Formula  Theory  Remark  Thermochemical onset at 0 K [eV]
the gas-phase dissociative ionization e⁻ + TiCpCl3 → TiCpCl2⁺ + Cl + 2 e⁻  r²SCAN-D4//ωB97X-D3(BJ)  not checked against measurements  11.40
polar dissociation of an isolated MgCl(NCO) molecule to Mg(NCO)⁺ and Cl⁻ by electron impact  CCSD(T)//ωB97X-D3(BJ)  not checked against measurements  9.00
gas-phase negative ion formation via e⁻ + CFClBr2 → CClBr2 + F⁻  ωB97M-V//ωB97X-D3(BJ)  not checked against measurements  1.17
H-atom loss on electron ionization of gaseous MoH2Cl3 (products: MoHCl3⁺ + H + 2 e⁻)  PBE0-D3(BJ)//ωB97X-D3(BJ)  not checked against measurements  10.73
gas-phase reaction e + BiCl → Cl⁺ + Bi + 2e  ωB97M-V//ωB97X-D3(BJ)  not checked against measurements  16.11
gas-phase dissociative ionization e⁻ + InMe2(iBu) → InMe2 + iBu⁺ (rearranged) + 2 e⁻  r²SCAN-D4//ωB97X-D3(BJ)  not checked against measurements  8.75
gas-phase dissociative electron attachment e⁻ + Ge(allyl)Cl3 → GeCl3 + allyl⁻  r²SCAN-D4//ωB97X-D3(BJ)  not checked against measurements  1.99
the gas-phase dissociative electron attachment e⁻ + ZrCl(NMe2)2 → Zr(NMe2)2 + Cl⁻  PBE0-D3(BJ)//ωB97X-D3(BJ)  not checked against measurements; a ground state's spin is unsure  1.93